Computed values

Calculations on the reaction HCHO* → CH2* + O* on Ru(0001) precovered with 2.9 PF3 per nm² (1.02 nm² cell) with harmonic transition-state theory on rev-vdW-DF2 (remark: this method missed its lab check on clean surfaces' barriers; any barrier to entering the layer is left out) yield a log10 of the reactive sticking coefficient at 300 °C, neglecting site blocking by the layer of -0.1.
Calculations on the reaction MoCp2Cl2* → Mo(cyclo[CCHCHCHCH])CpCl2* + H* on Mo(110) precovered with 11.4 H per nm² (1.75 nm² surface supercell) with harmonic transition-state theory on r2SCAN+rVV10//rev-vdW-DF2 (remark: the same calculation in rev-vdW-DF2 missed its lab check on clean surfaces' barriers; any barrier to entering the layer is left out; may be too fast, as any rise to the separated fragments isn't counted) yield a log10 of the reactive sticking coefficient at 300 °C, neglecting site blocking by the layer of 0.0.